Simulation summary

When a neutral Se monovacancy in Cd4SSeTe2 in P3m1 (pure-element reservoirs, 32-atom supercell) is calculated with PBE, the energy of formation is 2.65 eV.
We ran PET-OMat-S (machine-learned potential) on a neutral La self-interstitial in NiLaSi in I41md (pure-element reservoirs, 30-atom supercell) and found that its energy of formation is 2.71 eV.
We ran PBEsol on neutral Sn on the Ir site in IrSnO4 in I41md (pure-element reservoirs, 24-atom supercell) and found that its energy of formation is -2.72 eV.
When neutral As on the In site (site 2 of 2) in AlGa3In2As6 in P1 (pure-element reservoirs, 24-atom supercell) is calculated with r2SCAN, the energy of formation is 1.94 eV.
When a neutral Nb vacancy in C15 NbCr2 in Fd-3m (24-atom cell, Nb-rich) is calculated with LDA (remark: doubtful: it includes the strain energy of another functional's geometry), the energy of formation is 4.61 eV.
When a neutral Cd vacancy in zinc-blende CdSe in F-43m (32-atom cell, Se-rich) is calculated with PBE, the energy of formation is 2.13 eV.
When a neutral Nb monovacancy in ordered Ta0.75Nb0.25C in Pm-3m (pure-element reservoirs, 32-atom supercell) is calculated with PBE (remark: doubtful), the energy of formation is 4.19 eV.
When neutral Mo on the Si site (site 3 of 5) in MoW2GeSi5 in I4mm (pure-element reservoirs, 36-atom supercell) is calculated with PBE (remark: doubtful: it includes the strain energy of another functional's geometry), the energy of formation is 3.44 eV.
We ran PBEsol on the neutral H interstitial in nickel (Ni) in R-3m (biaxially strained by +1.6% in the (111) plane, supercell of 27 atoms, pure-element chemical potentials) (remark: doubtful: it includes the strain energy of another functional's geometry) and found that its energy of formation is -0.42 eV.
We ran PBEsol on a neutral N monovacancy (next to 2 Ti and 4 Zr) in ordered Ti0.5Zr0.5N in P4/mmm (pure-element reservoirs, 32-atom supercell) and found that its energy of formation is 3.34 eV.
We ran optB88-vdW on a neutral Ga vacancy in alpha-gallium (pure-element reservoirs, 32-atom supercell) (remark: doubtful: it includes the strain energy of another functional's geometry) and found that its energy of formation is 0.44 eV.
We ran PET-MAD-S 1.6 (machine-learned potential) on a neutral Ge-on-W antisite (next to 10 Si) in W4GeSi7 in Amm2 (24-atom cell, from the pure elements) and found that its energy of formation is 5.26 eV.
When a neutral Zn monovacancy in zinc aluminate spinel (pure-element reservoirs, 28-atom supercell) is calculated with SevenNet-l3i5 (machine-learned potential), the energy of formation is 6.07 eV.
When a neutral Ga monovacancy in chalcopyrite copper gallium selenide (pure-element reservoirs, 32-atom supercell) is calculated with PBE (remark: doubtful: it includes the strain energy of another functional's geometry), the energy of formation is 1.78 eV.
When a neutral Al vacancy (next to 2 As and 2 P) in Al4PAs3 in Amm2 (32-atom cell, from the pure elements) is calculated with SevenNet-0 (machine-learned potential), the energy of formation is 2.76 eV.
We ran PBE on a neutral Ga interstitial in Ga2AlAs2Sb in Cm (36-atom cell, from the pure elements) (remark: doubtful) and found that its energy of formation is 1.40 eV.